DFT results

hydroxylated m-ZrO₂(-111) at a bridging OH coverage of 4.5 nm⁻², Zr atom (in C7H12NOZr; bonded to O, N and 5 C, and to 2 O of the surface) of the adsorbed product of the step O-Zr(C5H5)(NMe2)2* + H2O → O-Zr(C5H5)(NMe2)(OH)* + HNMe2 (earlier: ZrCp(NMe2)3 binds at O-H and loses NMe2 as HNMe2), surface coverage 0.75 nm⁻²; HSE06 ΔSCF on r2SCAN+rVV10 geometries (remark: not checked against measurements; the product may have lower forms; less sure for a transition metal in a compound); core-level Zr 3d5/2 binding-energy shift (relative to Zr bonded to 3 N and 5 C in gaseous ZrCp(NMe2)3): 0.42 eV